DFT results

When Ga2Rb2Se3 (space group C2/m) is calculated with r²SCAN+rVV10, the volume per atom is 29 Å³/atom.
We ran DFT-r2SCAN on the (112) face of gallium(III) telluride (Ga2Te3) (space group Imm2) (remark: may be polar) and found that its surface energy σ is 0.3 J/m2.